GaN, complex of calcium incorporated on the gallium sublattice and a gallium interstitial, charge state 0 by r²SCAN (remark: such values missed their lab check, which had only other elements) -> initial-state Ga 2p core-level binding energy shift relative to the pristine crystal for an atom 1.9 Å from the defect center 0.54 eV, initial-state chemical shift of the gallium 2p binding energy, referenced to the perfect host, for the atom with the 3rd highest value among 3 distinct kinds located 2.1 Å from the centre of the defect 0.33 eV, initial-state Ga 2p core-level binding energy shift relative to the pristine crystal for an atom 2.1 Å from the defect center (2nd highest value among 3 inequivalent site types at that distance) 0.46 eV, initial-state Ga 2p core-level binding-energy shift relative to the perfect crystal (single atom 2.1 Å from the defect center, highest value among 3 inequivalent sites at that distance) 0.52 eV, initial-state Ga 2p core-level binding-energy shift relative to the perfect crystal (single atom 3.8 Å from the defect center, lower value of the 2 inequivalent sites at that distance) 0.22 eV, initial-state chemical shift of the gallium 2p binding energy, referenced to the perfect lattice, for the atom with the higher value of 2 distinct kinds lying 3.8 Å from the centre of the defect 0.39 eV
zinc-blende GaP (space group F-43m), N on P's site next to O on P's site, charge +1 by r²SCAN (remark: such values missed their lab check, which had only other elements; one k-point can split like atoms by about 0.3 eV) -> initial-state Ga 2p core-level binding energy shift relative to the pristine crystal for an atom 3.8 Å from the defect center 0.79 eV, initial-state Ga 2p core-level binding energy shift relative to the pristine crystal for an atom 4.1 Å from the defect center 0.67 eV, P 2p binding-energy shift from the defect-free crystal in the initial-state approximation (average of 2 atoms 4.9 Å from the defect center) 0.18 eV, P 2p binding-energy shift from the defect-free crystal in the initial-state approximation (average of 2 atoms 5.2 Å from the defect center) 0.23 eV, initial-state P 2p core-level binding energy shift relative to the pristine crystal for an atom 5.7 Å from the defect center 0.16 eV
beta-Ga2O3, complex of indium incorporated on the gallium sublattice and silicon incorporated on the gallium sublattice, Ga site (6 × O, 1.94–2.07 Å) + Ga site (4 × O, 1.84–1.87 Å), q = +1 by r²SCAN (remark: such values missed their lab check, which had only other elements) -> initial-state Ga 2p core-level binding energy shift relative to the pristine crystal for an atom 4.7 Å from the defect center 0.22 eV